First-principles data

DFT (r2SCAN) run on Nb2SiC in P63/mmc, (10-11) surface finished: surface energy = 2.3 J/m²
DFT (r2SCAN) run on Nb2N3(100) slab in #62 finished: surface energy = 1.5 J/m²
DFT (r2SCAN) run on Sn2Cu2Ca(101) slab in #129 finished: surface energy = 0.9 J/m²
DFT (r2SCAN) run on spinel Ga2MgO4(100) slab finished: surface energy = 1.3 J/m²
r2SCAN+rVV10 run on HgGeTe in P3m1, (0001) surface, another cut finished: surface energy = 0.5 J/m²
DFT (r2SCAN) run on Zn16AsSe15(010) slab in #8 finished: surface energy = 0.4 J/m²
DFT (r2SCAN) run on InY4N3(10-12) slab in #194 finished: surface energy = 1.4 J/m²
DFT (r2SCAN) run on Sc4Se2S3 in C2/m, (201) surface finished: surface energy = 0.6 J/m²
DFT (r2SCAN) run on HfGe11N16(100) slab in #6 (remark: may be polar) finished: surface energy = 1.8 J/m²
DFT (r2SCAN) run on Nb2Co3Ge in P63/mmc, (21-30) surface finished: surface energy = 2.5 J/m²
r2SCAN+rVV10 run on ordered CdTe0.2Se0.8(121) slab in #82 finished: surface energy = 0.6 J/m²
DFT (r2SCAN) run on ZnMg2P2(11-20) slab in #156 finished: surface energy = 0.9 J/m²
r2SCAN+rVV10 run on Ga2S5(11-2) slab in #12 (remark: perhaps lowered by a distortion) finished: surface energy = 0.2 J/m²
DFT (PBEsol) run on Ti2HfGe(010) slab in #63 finished: surface energy = 2.0 J/m²
r2SCAN+rVV10 run on BeHgSe2(110) slab in #122 finished: surface energy = 0.5 J/m²
r2SCAN+U run on FePO4(102) slab in #61 finished: surface energy = 0.5 J/m²
DFT (r2SCAN) run on WSn7Ag16Te8S16(010) slab in #42 finished: surface energy = 0.3 J/m²
r2SCAN+rVV10 run on La2O in P4/mmm, (103) surface finished: surface energy = 1.0 J/m²
DFT (r2SCAN) run on Ti5Te8(20-1) slab in #12 finished: surface energy = 0.4 J/m²
DFT (r2SCAN) run on ordered CdTe0.25S0.75(11-23) slab in #160 finished: surface energy = 0.5 J/m²
r2SCAN+rVV10 run on Zr3Y2Ge4(30-2) slab in #14 finished: surface energy = 1.8 J/m²
r2SCAN+rVV10 run on CsSbI4(010) slab in #15 finished: surface energy = 0.1 J/m²
r2SCAN+rVV10 run on chalcopyrite MgGeP2(116) slab finished: surface energy = 1.0 J/m²
DFT (r2SCAN) run on Cu5PdLa2(132) slab in #63 finished: surface energy = 1.1 J/m²